{"compound": "Ti substituting for Si at the coincidence interface of C54 TiSi2(001) with Si-terminated 3C-SiC(111)", "system": "one antisite atom in 0.59 nm², cells matched 3:7 at the surfaces, in-plane twist 10.7°, SiC strains 1.6% and 1%, abc setting ordered shortest to longest", "method": "RPBE", "remark": "the same calculation in r2SCAN missed its lab check; an idealized interface, with no sites tried inside the SiC; includes a transfer of charge that parted faces wouldn't have", "Rice-Wang change in the work of separation per antisite atom (negative if embrittling) (antisite atom on the SiC fracture surface) [eV]": 1.36}
{"compound": "wurtzite GaN", "space_group": "P6₃mc, No. 186", "system": "substitutional Er impurity at the Ga site, neutral charge state, isotropic average", "method": "r2SCAN + T-matrix and Boltzmann transport", "remark": "this method missed its lab check", "lattice thermal conductivity at 300 K (1e17 defects/cm³) [W/(m K)]": 239, "lattice thermal conductivity at 300 K (1e18 defects/cm³) [W/(m K)]": 230, "lattice thermal conductivity at 300 K (1e19 defects/cm³) [W/(m K)]": 188, "lattice thermal conductivity at 300 K (1e20 defects/cm³) [W/(m K)]": 98.8, "lattice thermal conductivity at 300 K (1e21 defects/cm³) [W/(m K)]": 31.5}